Calculated properties

| Formula | Case | Method | Remark | Result |
|---|---|---|---|---|
| TiO2 glass | C interstitial (C_i), averaged over sites | HSE06 hybrid DFT | this method missed its lab check; a learned potential made the glass; only 3 of 6 sites gave a value | E_vert(+1→+2) referenced to the valence band maximum 2.51 eV; vertical CTL (+1 → +2) depth from the CBM 1.74 eV; E_vert(0→+1) referenced to the valence band maximum 1.83 eV; vertical CTL (0 → +1) depth from the CBM 2.42 eV |
| Al2SiO5 glass | interstitial O (O_i), averaged over sites | HSE06 hybrid DFT | this method missed its lab check; a learned potential made the glass; HSE06 spreads holes too much in silica; only 1 of 6 sites gave a value | E_vert(-1→0) referenced to the valence band maximum -0.07 eV; vertical CTL (-1 → 0) depth from the CBM 5.75 eV |
| WO3 glass | Cr-on-W substitution (Cr_W), averaged over sites | HSE06 hybrid DFT | this method missed its lab check; a learned potential made the glass; only 3 of 6 sites gave a value | E_vert(-2→-3) referenced to the valence band maximum 3.77 eV; vertical CTL (-2 → -3) depth from the CBM -0.03 eV |
| Ta2O5 glass | Ni-on-Ta substitution (Ni_Ta), averaged over sites | HSE06 hybrid DFT | this method missed its lab check; a learned potential made the glass; only 3 of 6 sites gave a value | E_vert(-4→-3) referenced to the valence band maximum 3.33 eV; vertical CTL (-4 → -3) depth from the CBM 1.61 eV |
| Al3NO3 glass | Ag interstitial (Ag_i), averaged over sites | HSE06 hybrid DFT | this method missed its lab check in oxides; a learned potential made the glass; only 3 of 6 sites gave a value | E_vert(+2→+1) referenced to the valence band maximum 1.74 eV; vertical CTL (+2 → +1) depth from the CBM 2.89 eV |
| Al2O3 glass | Cr-on-Al substitution (Cr_Al), averaged over sites | HSE06 hybrid DFT | this method missed its lab check; a learned potential made the glass; only 2 of 6 sites gave a value | E_vert(+3→+2) referenced to the valence band maximum 1.39 eV; vertical CTL (+3 → +2) depth from the CBM 4.08 eV |